{"compound": "monoclinic VScLa2S6", "space_group": "P2_1/c, #14", "method": "r2SCAN", "mean Bader basin volume (La) [Å³]": 20.6, "mean Bader basin volume (Sc) [Å³]": 9.9, "mean Bader basin volume (V) [Å³]": 9.8, "mean Bader basin volume (S) [Å³]": 26.3}
{"compound": "Cs2RbAgBr5", "space_group": "Cmc21", "method": "r2SCAN+rVV10", "mean Bader charge (Cs) [e]": 0.84, "mean Bader charge (Rb) [e]": 0.85, "mean Bader charge (Ag) [e]": 0.63, "mean Bader charge (Br) [e]": -0.63}